Task: estimate the RPBE//r2SCAN+rVV10 result for the etch step (*Ge)SiCl3 + H(g) → *Ge• + SiHCl3(g) (H• breaking the last Si-Ge back bond, from the Si side) on Ge(111), with one H on each top Ge atom (1.25 nm² cell) (remark: not checked against measurements).
Answer: ΔE_rxn (separated reactants → separated products) -1.77 eV, reaction energy from the separated reactants to the adsorbed products, before desorption -1.48 eV and desorption energy of the product molecule -0.30 eV